{"formula": "amorphous In-Zn oxide (In:Zn = 2:1)", "case": "O atom (neighbours Zn at 2.05 Å (which has 5 O), In at 2.13 Å (6 O), In at 2.15 Å (6 O), In at 2.17 Å (6 O)), defect-free, quenched sample 3", "xc": "LAK ΔSCF on r²SCAN geometries", "remark": "not checked against measurements; a learned potential made the glass", "O 1s binding energy relative to the average for oxygen in the defect-free film [eV]": -0.04}
{"formula": "amorphous InGaO_x (In/Ga = 3/1)", "case": "Ga atom (bonded to 6 O; 3.71 Å from the defect) at interstitial H (charge -1; as H on metal; nearest metals In at 1.8 Å, In at 1.9 Å, In at 3.0 Å, In at 3.1 Å and In at 3.1 Å)", "xc": "LAK on r²SCAN geometries", "remark": "such values missed their lab check; a learned potential made the glass; usually not the lowest form at this charge", "⁷¹Ga quadrupole coupling constant (C_Q) [MHz]": -27.7}
{"formula": "B-Ta2O5", "sg": "C2/c", "case": "interstitial Mo", "xc": "DD-RSH-CAM", "remark": "a lower state may be missing; less sure for a partly filled d or f shell; this method missed its lab check", "E(+/0) - E_VBM [eV]": 4.50, "E_CBM - E(+/0) [eV]": 1.14}
{"formula": "two GaSe-type Ga2SeTe layers, Te-Ga-Ga-Se (from the bottom) on Se-Ga-Ga-Te (from the bottom), AbbA CbbC stacked", "case": "site letters run upward through the stack, cations lowercase and anions uppercase", "xc": "optB86b-vdW", "remark": "not checked against measurements", "valence band edge referenced to the upper vacuum level [eV]": -5.548, "conduction band edge with respect to the vacuum level above the slab [eV]": -4.520}
{"formula": "amorphous InGaO_x (In/Ga = 1/5)", "case": "O atom (bonded to 3 Ga; 3.68 Å from the defect) at an O vacancy with two H 4.2 and 7.2 Å away (charge +2; as one H on metal and a hydroxyl; the missing O was bonded to 3 Ga; the metals nearest to the vacant site are Ga at 1.9 Å, Ga at 2.2 Å, Ga at 2.3 Å, Ga at 3.0 Å and Ga at 3.0 Å)", "xc": "HSE06 on r²SCAN geometries", "remark": "such values missed their lab check; a learned potential made the glass", "C_Q(¹⁷O) [MHz]": 4.22}
{"formula": "amorphous 1:1:4 indium-gallium-zinc oxide", "case": "O atom (bonded to 1 In and 3 Zn at 1.98 to 2.16 Å), quenched, defect-free, sample ID 6", "xc": "r²SCAN with semicore states", "remark": "such values missed their lab check; a learned potential made the glass", "C_Q(¹⁷O) [MHz]": -1.98}
{"formula": "interphase-boundary diffusion of Si along coincidence-matched Ru(0001)/N-terminated TiN(111)", "case": "domain-matched at 16:13 surface unit cells, 13.9° twist, TiN carrying strains of 0.3% and 0.3%", "xc": "r2SCAN", "remark": "this method missed its lab check; an idealized interface", "energy change on segregation from the lowest-energy site in bulk Ru (negative if energetically favourable) [eV]": -0.54}
{"formula": "4H-SiC", "case": "F_C-Ga_Si associate, 4H polytype, charge +1, spin 1/2, on the hexagonal site of Si and the quasi-cubic site of C, about C1 symmetry, nucleus: Si with 4 C at 1.87 to 1.90 Å, 2.92 Å from the atom with the most spin", "xc": "DD-PBE0 on HSE06 geometries", "remark": "this charge is never the stable one; rough, as it's sensitive to the k-mesh; the isotropic part lacks core polarization", "isotropic hyperfine constant a(²⁹Si) [MHz]": -38.9, "²⁹Si anisotropic hyperfine parameter b (with A∥ = a + 2b) [MHz]": -1.69}
{"formula": "GaAlAs2 (P-4m2) with Mg on 6.25% of the Ga sites (6.8×10²⁰ cm⁻³)", "case": "ordered alloy, periodic array of neutral dopants, at the undoped r2SCAN lattice, no spin-orbit coupling", "xc": "LAK on r²SCAN geometries", "remark": "not checked against measurements", "free-hole-to-acceptor ratio p/NA": 1}
{"formula": "IrF6* → IrF5* + F* on Al/Ir-terminated IrAl(110) with 2.9 preadsorbed CH3CH(CH2)CH3 per nm²", "case": "1.02 nm² surface supercell", "xc": "r²SCAN+rVV10//rev-vdW-DF2", "remark": "the same calculation in rev-vdW-DF2 missed its lab check on clean surfaces' barriers", "energy barrier for the surface reaction from the adsorbed initial state [eV]": 0.17}
{"formula": "h-BN", "sg": "P63/mmc", "case": "B on N's site next to N on B's site, at the measured lattice, charge +1, spin 1/2, about Cs symmetry", "xc": "DD-PBE0 on HSE06 geometries", "total boron spin population [electrons]": 0.05, "total nitrogen spin population [electrons]": 0.95}
{"formula": "near-interface Ge dangling bond with three O back-bonds at GeO2/Ge(110)", "case": "2.0 Å into the amorphous GeO2 from interface 2, total charge 0, reaction: Ge• + H2 → Ge-H + H", "xc": "r2SCAN", "remark": "one path at one site in one model; an end point may not be fully relaxed; the end is hardly a minimum; only H's modes are counted; not checked against measurements", "zero-point energy correction to the forward activation energy, with hydrogen [eV]": -0.097, "ZPE correction to Ea,fwd with D in place of H [eV]": -0.069, "ZPE correction to the reverse activation energy (H) [eV]": -0.008, "ΔZPE‡_rev (D) [eV]": -0.006, "ZPE(final state) − ZPE(initial state), H isotope [eV]": -0.089, "zero-point energy correction to the reaction energy, with deuterium [eV]": -0.063}
{"formula": "free-standing wz-GaN(0001) (bulk space group P6_3mc, thickness of 6 cation layers)", "case": "2×2 cell, adsorbates: NH2⁻ (positive face) and H⁺ (negative face), coverage 1 per 35 Å² on each face", "xc": "r²SCAN+rVV10", "remark": "not checked against measurements; without spin, though a triplet is lower in r2SCAN+rVV10; it may have no barrier to the lower form; only metastable", "CN_eff (cation layer 1 from the polarization's positive face)": 3.4, "CN_eff (cation layer 2 from the polarization's positive face)": 3.9, "CN_eff (cation layer 3 from the polarization's positive face)": 4.0, "CN_eff (cation layer 4 from the polarization's positive face)": 4.0, "CN_eff (cation layer 5 from the polarization's positive face)": 4.0, "CN_eff (cation layer 6 from the polarization's positive face)": 3.8}
{"formula": "hydroxylated hexagonal-phase La2O3 (0001) (OH coverage = 10.0 nm⁻²)", "case": "reaction OH* + H2O2 → OOH* + H2O (surface group's replacement), surface cell area 1.20 nm²", "xc": "transition-state theory on r²SCAN+rVV10", "remark": "not checked against measurements; a higher saddle may lie on the way; the barrier may be largely the molecule's release from another site; the product isn't quite the equation's; the products lie above the transition state", "log10 of the rate constant in s⁻¹ from the adsorbed state at 100 °C": 7.6, "log10 of the rate constant in s⁻¹ from the adsorbed state at 200 °C": 8.8, "log10 of the rate constant in s⁻¹ from the adsorbed state at 300 °C": 9.5, "log10 of the rate constant in s⁻¹ from the adsorbed state at 400 °C": 10.1}
{"formula": "amorphous InGaO_x (In/Ga = 1/2)", "case": "In atom (bonded to 5 O and 1 H; to 6 O without the defect; 1.97 Å from the defect) at interstitial H (charge -1; as H on metal; nearest metals In at 1.9 Å, In at 2.0 Å, Ga at 3.2 Å, Ga at 3.2 Å and In at 3.5 Å)", "xc": "r2SCAN", "remark": "not checked against measurements; a learned potential made the glass; usually not the lowest form at this charge; includes a lasting rearrangement of the glass; without the cell's charged background, about 0.2 eV higher per unit of positive charge; with the core hole its sign may differ", "In 1s BE shift (initial state only) vs. mean In BE of the defect-free film [eV]": 0.29, "initial-state ΔBE(In 1s) vs. the same atom without the defect [eV]": 0.22}
{"formula": "Si(100) 2×1 with both atoms of every dimer bearing one Br", "case": "etch step (*Si)2(*SiBr)SiBr + Cl(g) → (*Si)2SiBrCl + *SiBr• (Cl• breaking the Si-Si dimer bond), surface unit cell of 1.18 nm²", "xc": "HSE06-D3(BJ)//r²SCAN+rVV10", "remark": "this method missed its lab check on barriers; a barrierless path may exist; semilocal DFT tends to lower or remove radicals' barriers", "activation energy Ea, referenced to the adsorbed state [eV]": 0.43, "energy barrier for the back reaction [eV]": 1.15}
{"formula": "ZB GaAs", "case": "Sn_Ga-V_Ga associate, spin state with total moment 2 μB for defect charge 0 and 1 μB for defect charge -1", "xc": "r2SCAN", "remark": "depends on the cell's size; such energies were too low in their lab check", "vertical emission energy for radiative capture of an electron by the defect in charge state 0 [eV]": 0.67, "vertical photoionization energy for electron emission from charge state -1 [eV]": 0.84, "vertical transition energy for radiative hole capture, initial charge state -1 [eV]": 0.12, "vertical photoionization energy for hole emission from charge state 0 [eV]": 0.28}
{"formula": "short-circuited Pt(111)/wurtzite Al0.67Sc0.33N(0001)/Pt(111) capacitor", "case": "8 cation planes thick, ordered alloy with zigzag chains of the rarer cation, fcc Pt strained to fit the film, abrupt single-domain model, polarized from bottom to top, with one added H atom in the layer of cation plane 6 from the bottom, one per 55 Å², neutral cell", "xc": "r²SCAN+rVV10", "remark": "not checked against measurements", "d(H–Sc) from the added H to the nearest Sc, relaxed [Å]": 2.19, "d(H–N) from the added H to the nearest N, relaxed [Å]": 1.03, "d(H–Al) from the added H to the nearest Al, relaxed [Å]": 2.10}
{"formula": "Si vacancy near the nitrided SiO2/4H-SiC interfaces on both polar faces", "case": "5.8 Å into the 4H-SiC from interface 1, the Si face, (0001), of 4H-SiC against nitrided SiO2, at a site bonded to 4 C, Fermi level at the VBM of 4H-SiC, against Si", "xc": "HISS", "remark": "one site in one model; not checked against measurements", "formation energy of the defect with charge q = -1 [eV]": 9.44, "formation energy of the defect with charge q = -2 [eV]": 12.17, "formation energy of the defect with charge q = -3 [eV]": 15.93}
{"formula": "silicon dangling bond with one oxygen and two silicon neighbors close to the interface of a HfO2/SiO2 bilayer on Si(001) (model 2)", "case": "0.5 Å into the Si from interface 1, the upper (001) face of Si against SiO2, total charge 0, reaction: Si• + HF → Si-F + H", "xc": "r2SCAN", "remark": "one path at one site in one model; the released atom ends up bonded, not free; the reactants have a lower arrangement; not checked against measurements", "IS energy referenced to the separated reactants, neutral dangling bond and gas-phase HF [eV]": -0.30}
{"formula": "gaseous HfCl2Br", "case": "name: bromodichlorohafnium", "xc": "binary-encounter-Bethe (BEB) theory on G0W0 levels//ωB97X-D3(BJ)", "remark": "not checked against measurements", "maximum total electron ionization cross section σ_max [Å²]": 15.4, "electron impact energy at maximum σ_ion [eV]": 64}
{"formula": "gas-phase dissociative ionization e⁻ + Mg(tBu)2 → Mg(tBu) + tBu⁺ + 2 e⁻", "xc": "ωB97M-V//ωB97X-D3(BJ)", "remark": "not checked against measurements", "thermodynamic threshold energy at 0 K [eV]": 8.58}
{"formula": "amorphous 2:3:1 indium-gallium-zinc oxide", "case": "O atom (bonded to 3 Ga at 1.85 to 1.94 Å), quenched, defect-free, sample ID 8", "xc": "r²SCAN with semicore states", "remark": "such values missed their lab check; a learned potential made the glass", "C_Q(¹⁷O) [MHz]": 4.08}
{"formula": "ZrSSe-over-HfSe2 heterostructure (Se-Zr-S upward) with a top-layer displacement of 7/12 along the long cell diagonal relative to AbC CaB stacking", "case": "commensurate cell strained to a common lattice, A/B/C lettering from the lowest plane up, upper case for anions, AbC AbC at a shift of 1/3", "xc": "r²SCAN+rVV10", "remark": "not checked against measurements", "stacking energy relative to AbC AbC [meV per unit cell]": 28.23, "interlayer distance between facing atomic planes [Å]": 3.283, "electrostatic potential of the top vacuum region relative to the bottom one [mV]": 51.4}